1. beta-silicon nitride, complex of germanium substituting for silicon and phosphorus substituting for silicon (Ge_Si–P_Si), net spin 0 μB at charge -1 and 1 μB at charge -2, in a metastable form at charge -2: HISS (remark: it has rearranged away from the named sites; one charge is never the lowest (negative U); such barriers missed their lab check, and real ones can be far lower) classical capture barrier from the configuration-coordinate curves (electron capture at charge -1) 0.18 eV
2. InGaZnO4 (P2/m), Hf on In's site next to interstitial F, with its cations ordered, on the In site with 6 O neighbours at a mean 2.19 Å, net spin 1 μB at charge +1 and 0 μB at charge 0, in a metastable form at charge 0: r2SCAN meta-GGA (remark: such barriers missed their lab check, and real ones can be far lower) classical capture barrier from the configuration-coordinate curves (electron capture at charge +1) 0.00 eV
3. B4 zinc oxide, complex of magnesium substituting for zinc and an oxygen-site vacancy (Mg_Zn–V_O), net spin 0 μB at charge +2 and 1 μB at charge +1: HSE06 hybrid DFT (remark: one charge is never the lowest (negative U); the pair isn't bound at some charges; such barriers missed their lab check, and real ones can be far lower) classical capture barrier from the configuration-coordinate curves (hole capture at charge +1) 0.11 eV
4. zinc-blende GaAs (F-43m), As on Ga's site next to interstitial H, net spin 1 μB at charge 0 and 0 μB at charge -1: r2SCAN meta-GGA (remark: one charge is never the lowest (negative U); such barriers missed their lab check, and real ones can be far lower) classical capture barrier from the configuration-coordinate curves (electron capture at charge 0) 0.00 eV, Marcus capture barrier (electron capture at charge 0) 0.00 eV, classical capture barrier from the configuration-coordinate curves (hole capture at charge -1) 2.14 eV, Marcus capture barrier (hole capture at charge -1) 1.59 eV
5. polar orthorhombic hafnia (Pca21), tungsten substituting for hafnium (W_Hf), net spin 1 μB at charge -3 and 0 μB at charge -4: HSE06 hybrid DFT (remark: such barriers missed their lab check, and real ones can be far lower) classical capture barrier from the configuration-coordinate curves (electron capture at charge -3) 0.06 eV, Marcus capture barrier (electron capture at charge -3) 0.04 eV
6. cubic yttria, chlorine substituting for oxygen (Cl_O), net spin 1 μB at charge 0 and 2 μB at charge -1: DD-r2SCAN (remark: from an extrapolated curve; such barriers missed their lab check, and real ones can be far lower) classical capture barrier from the configuration-coordinate curves (electron capture at charge 0) 0.03 eV, Marcus capture barrier (electron capture at charge 0) 0.03 eV
7. monoclinic gallium(III) oxide, complex of iron substituting for gallium and hydrogen at an interstitial site (Fe_Ga–H_i), on the Ga site with 6 O neighbours at a mean 2.00 Å, net spin 4 μB at charge +2 and 5 μB at charge +1: DD-r2SCAN (remark: the pair isn't bound at some charges; the host also self-traps holes; from an extrapolated curve; such barriers missed their lab check, and real ones can be far lower) classical capture barrier from the configuration-coordinate curves (hole capture at charge +1) 0.05 eV, Marcus capture barrier (hole capture at charge +1) 0.06 eV
8. rock salt magnesium oxide, vanadium substituting for magnesium, net spin 2 μB at charge +1 and 3 μB at charge 0: DD-r2SCAN (remark: such barriers missed their lab check, and real ones can be far lower) classical capture barrier from the configuration-coordinate curves (electron capture at charge +1) 1.34 eV, Marcus capture barrier (electron capture at charge +1) 1.33 eV, classical capture barrier from the configuration-coordinate curves (hole capture at charge 0) 2.10 eV, Marcus capture barrier (hole capture at charge 0) 1.87 eV
9. α-gallium nitride, complex of arsenic substituting for nitrogen and a nitrogen-site vacancy (As_N–V_N), net spin 0 μB at charge +3 and 1 μB at charge +2, in a metastable form at charge +2: DD-r2SCAN (remark: one charge is never the lowest (negative U); from an extrapolated curve; such barriers missed their lab check, and real ones can be far lower) classical capture barrier from the configuration-coordinate curves (electron capture at charge +3) 1.34 eV
10. bixbyite indium(III) oxide, selenium substituting for oxygen (Se_O), net spin 1 μB at charge +5 and 0 μB at charge +4: HSE06 hybrid DFT (remark: it has rearranged away from the named sites; one charge is never the lowest (negative U); an unsure charge correction; from an extrapolated curve; such barriers missed their lab check, and real ones can be far lower) classical capture barrier from the configuration-coordinate curves (electron capture at charge +5) 0.66 eV
11. zinc blende silicon carbide, scandium substituting for silicon (Sc_Si), net spin 1 μB at charge 0 and 0 μB at charge -1: r2SCAN meta-GGA (remark: such barriers missed their lab check, and real ones can be far lower) classical capture barrier from the configuration-coordinate curves (electron capture at charge 0) 0.55 eV
12. zinc-blende InP (F-43m), Pd on In's site, net spin 2 μB at charge -1 and 1 μB at charge -2: HSE06 hybrid DFT (remark: the spin is unsure; from an extrapolated curve; such barriers missed their lab check, and real ones can be far lower) classical capture barrier from the configuration-coordinate curves (hole capture at charge -2) 1.57 eV